Calculated properties

Formula, Space group, Case, Theory, Remark, Electron affinity [eV], expt.
CuAsF5, C2/c, "sheet, 2 layers", rVV10, not the ground state, 7.62, -
InGa₃Se₃S, -, "Ga_In× in a sheet, 32-atom cell", rVV10, -, 4.28, -
K₂CdGeSe₄, "I4̄2m, no. 121", "(1 0 0)-oriented surface, 7.9 Å film", PBEsol, -, 3.63, -
tin(IV) oxide, "Pnma, no. 62", "(0 0 1)-oriented surface, 11.3 Å film", r2SCAN, -, 6.43, SnO2 (P42/mnm): electron affinity 4.8 eV
beta-osmium tetraphosphide, "P1̄, no. 2", "(0 0 1)-oriented surface, 11.7 Å film", optB88-vdW, -, 4.90, -
RbGdO2, R-3m, "(11-20) surface, 7.0 Å film", PBEsol, -, 1.24, -
dibarium trisilicate, "P2₁/c, no. 14", "(0 0 1)-oriented surface, 13.9 Å film", HSE06, -, 1.92, -
cesium gallium hydride (CsGaH₄), "Pnma, no. 62", "(1 0 0)-oriented surface, 14.8 Å film", r2SCAN, -, 1.18, -
ZnInPS, "R3m, no. 160", "(112̄0)-oriented surface, 8.0 Å film", r2SCAN+D3(BJ), -, 3.69, -
Zr3S5Te, P31m, "sheet, 3 layers", rVV10, doubtful, 5.27, -
LiMgCl₂Br, "P2₁/m, no. 11", "(0 0 1)-oriented surface, 9.0 Å film", HISS+SOC, -, 2.57, -
Gd2O3, -, "(11-20) film, about 7 Å thick, with Sc for the outermost Gd", HSE06, -, 1.83, -
ilmenite-type ZnSnO3, R-3, "(11-20) surface, 8.0 Å film", LDA, -, 5.96, -
magnesium hafnium titanium nitride (Mg₃Hf₂TiN₆), -, "(100)-oriented slab, about 13 Å thick (on the ordered crystal's own axes)", r2SCAN, -, 2.76, -
Ag3BrI2, Imm2, "(010) surface, 20.2 Å film", PBEsol, -, 4.34, -
calcium silver selenide (CaAg₂Se₂), "P3̄m1, no. 164", "(112̄0)-oriented surface, 8.6 Å film", r2SCAN+D4, -, 3.62, -
barium magnesium arsenide (BaMg₂As₂), "I4/mmm, no. 139", "(1 0 0)-oriented surface, 17.2 Å film", LAK, -, 3.26, -
SrCaHgAs2, Cmc21, "(110) surface, 12.7 Å film", HSE06, -, 2.32, -
K2LiInAs2, Cmce, "(110) surface, 4.9 Å film", r2SCAN, -, 2.45, -
GaAlSeS, P-3m1, "sheet, 4 layers", rVV10, -, 4.67, -
Ga2Al3AsSb4, Cm, "(010) surface, 6.4 Å film", r2SCAN, -, 4.76, -
MoSTe, "Pmmn, no. 59", "2D sheet, 1 layer", rVV10, -, 4.16, -
barium oxide (BaO₃), "Aea2, no. 41", "(0 1 0)-oriented surface, 7.1 Å film", PBEsol, -, 1.86, -
potassium sodium phosphide (KNa₂P), "Pmmn, no. 59", "(1 0 0)-oriented surface, 4.9 Å film", LDA, -, 2.54, -